compound  symmetry  method  remark  result
Pt2Co  Immm  optB86b-vdW  -  cell volume per atom 14.0 A^3/atom
GaAl2BP4  Pm  PBEsol  doubtful  one-third of the trace of the high-frequency dielectric tensor 9.825; polarization-averaged long-wavelength refractive index 3.134